Calculated properties

Calculations on B3 ZnO ((110) in-plane biaxial strain of +0.8%) with DFT (PBEsol) yield a strain energy of 0.655 meV/atom and a mean in-plane stress (negative in compression) of 1.724 GPa. Calculations on Zn4SSeTe2 [Cm] (+3% uniaxial strain along [010]) with Stillinger-Weber (force field) yield a strain energy of 6.556 meV/atom and a tension-positive uniaxial stress of 2.663 GPa. Calculations on AuIrS$_2$ [R$\bar{3}$m] (-2% uniaxial deformation along [0001]) with PET-OMAD-S+D3(BJ) (machine-learned potential) yield a strain energy of 6.087 meV/atom and a tension-positive uniaxial stress of -5.367 GPa. With DFT (r2SCAN), we obtain for CsAlS$_2$ [C2/c] (+0.8% uniaxial deformation along [010]) a strain energy of 0.114 meV/atom and a tension-positive uniaxial stress of 0.147 GPa. With PET-MAD-S 1.6 (machine-learned potential), we obtain for Al$_5$P$_3$BiSb [R3m] (strained +3.6% in shear between [1$\bar{1}$00] and [0001]) a strain energy of 2.875 meV/atom and a shear stress τ of 1.075 GPa. Calculations on ordered Si$_{0.5}$Ge$_{0.5}$ [Amm2] (strained +1.5% in shear between [100] and [001]) with PET-MAD-S 1.6 (machine-learned potential) yield a strain energy of 1.085 meV/atom and a shear stress τ of 0.985 GPa. Calculations on AuSiAs [R3m] (+1.5% uniaxial deformation along [11$\bar{2}$0]) with PET-OMAD-S (machine-learned potential) yield a strain energy of 1.199 meV/atom and a tension-positive uniaxial stress of 1.127 GPa. With Hartree-Fock, we obtain for SrTa$_2$O$_6$ [C2/m] (strained +2.4% in shear between [100] and [010]) a strain energy of 1.529 meV/atom and a shear stress τ of 1.354 GPa.